First-principles data

[DFT (r2SCAN)] Sr4CuTa3O12 (P21/c): shear modulus = 70 GPa, Young's modulus = 183 GPa